First-principles data

compound, space group, functional, result
Pt8CaP2, "C2/m, No. 12", DFT-r2SCAN, elastic constant (C46) -3.5 GPa
Co(VO)2(PO4)2, P21/c, r2SCAN+U, "electrons per atom (filled shells, Co 3d) 7.1; band centre from the valence band top (filled shells, Co 3d) -3.24 eV; electrons per atom (filled shells, V 3d) 3.0; band centre from the valence band top (filled shells, V 3d) -3.58 eV; electrons per atom (filled shells, P 3p) 1.0; band centre from the valence band top (filled shells, P 3p) -6.46 eV"
CrLi5F8, "Cmmm, No. 65", r2SCAN+U shifted to the HSE06 gap, onset of direct absorption at 1 per μm 8.35 eV; calculated onset above band gap 2.30 eV; onset of direct absorption at 10 per μm 8.54 eV; direct absorption at 589 nm 0.00 per μm; efficiency of an ideal solar cell 0.5 μm thick by direct absorption 0.0 %
Sn2Mg2Ba, "P4/nmm, No. 129", DFT-r2SCAN, mean interband ε2 from 800 to 2500 nm 7.8